Computed values

| formula | symmetry | case | functional | result |
|---|---|---|---|---|
| InNb3N4 | Pm-3m, cubic | wavelength: 633, thickness: 10 | PBEsol | yellowness b* 36; chroma C* 36; share of sunlight that a flat surface absorbs 21 %; transmittance of daylight through a film 10 nm thick 57 %; width of the hyperbolic range of photon energy 0.00 eV; contrast of the reflectance between polarisations at 633 nm 0 points |
| NbPSe | Immm, orthorhombic | wavelength: 555, thickness: 200 | PBEsol | yellowness b* -3; chroma C* 3; share of sunlight that a flat surface absorbs 50 %; transmittance of daylight through a film 200 nm thick 0.00 %; width of the hyperbolic range of photon energy 0.00 eV; contrast of the reflectance between polarisations at 555 nm 10 points |
| GeTe2 | P-3m1, trigonal | wavelength: 633, thickness: 10 | r2SCAN | yellowness b* 9; chroma C* 11; share of sunlight that a flat surface absorbs 18 %; transmittance of daylight through a film 10 nm thick 33 %; width of the hyperbolic range of photon energy 0.00 eV; contrast of the reflectance between polarisations at 633 nm 6 points |
| T2-phase Ta5GeB2 | - | wavelength: 633, thickness: 10 | r2SCAN | yellowness b* 3; chroma C* 3; share of sunlight that a flat surface absorbs 46 %; transmittance of daylight through a film 10 nm thick 24 %; width of the hyperbolic range of photon energy 0.00 eV; contrast of the reflectance between polarisations at 633 nm 4 points |
| fluorite-type CoSi2 | Fm-3m, cubic | wavelength: 633, thickness: 10 | PBEsol | yellowness b* -15; chroma C* 15; share of sunlight that a flat surface absorbs 43 %; transmittance of daylight through a film 10 nm thick 50 %; width of the hyperbolic range of photon energy 0.00 eV; contrast of the reflectance between polarisations at 633 nm 0 points |
| Sc3Sb2Se | Immm, orthorhombic | wavelength: 555, thickness: 200 | PBEsol | yellowness b* 0.0; chroma C* 1; share of sunlight that a flat surface absorbs 55 %; transmittance of daylight through a film 200 nm thick 0.00 %; width of the hyperbolic range of photon energy 0.00 eV; contrast of the reflectance between polarisations at 555 nm 1 points |
| kotulskite (PdTe) | P63/mmc | - | r2SCAN | yellowness b* 13; ratio of the second-greatest to the greatest of the three principal plasma energies 0.76; contrast of the reflectance between polarisations at 800 nm 14 points |
| Co2CuGe2 | Pnma, orthorhombic | wavelength: 633, thickness: 10 | r2SCAN | yellowness b* 5; chroma C* 6; share of sunlight that a flat surface absorbs 44 %; transmittance of daylight through a film 10 nm thick 30 %; width of the hyperbolic range of photon energy 0.00 eV; contrast of the reflectance between polarisations at 633 nm 12 points |
| CaYZn4 | Imm2, orthorhombic | wavelength: 633, thickness: 10 | r2SCAN | yellowness b* 11; chroma C* 12; share of sunlight that a flat surface absorbs 33 %; transmittance of daylight through a film 10 nm thick 37 %; width of the hyperbolic range of photon energy 0.00 eV; contrast of the reflectance between polarisations at 633 nm 8 points |
| Nb8Fe | R-3, rhombohedral | wavelength: 633, thickness: 10 | r2SCAN+rVV10 | yellowness b* 4; chroma C* 4; share of sunlight that a flat surface absorbs 29 %; transmittance of daylight through a film 10 nm thick 18 %; width of the hyperbolic range of photon energy 0.00 eV; contrast of the reflectance between polarisations at 633 nm 2 points |
| LuCo3Be2 | P6/mmm, hexagonal | wavelength: 633, thickness: 10 | PBEsol | yellowness b* 10; chroma C* 10; share of sunlight that a flat surface absorbs 34 %; transmittance of daylight through a film 10 nm thick 28 %; width of the hyperbolic range of photon energy 0.00 eV; contrast of the reflectance between polarisations at 633 nm 12 points |
| PuRuB4 | Cmmm, orthorhombic | wavelength: 633, thickness: 10 | r2SCAN | yellowness b* 1; chroma C* 2; share of sunlight that a flat surface absorbs 49 %; transmittance of daylight through a film 10 nm thick 26 %; width of the hyperbolic range of photon energy 0.00 eV; contrast of the reflectance between polarisations at 633 nm 2 points |
| Ti3TlN | Pm-3m, cubic | wavelength: 633, thickness: 10 | PBEsol | yellowness b* -2; chroma C* 5; share of sunlight that a flat surface absorbs 46 %; transmittance of daylight through a film 10 nm thick 14 %; width of the hyperbolic range of photon energy 0.00 eV; contrast of the reflectance between polarisations at 633 nm 0 points |
| SrPtIn | Pnma, orthorhombic | wavelength: 827, thickness: 10 | r2SCAN | yellowness b* -6; chroma C* 10; share of sunlight that a flat surface absorbs 43 %; transmittance of daylight through a film 10 nm thick 38 %; width of the hyperbolic range of photon energy 0.00 eV; contrast of the reflectance between polarisations at 827 nm 13 points |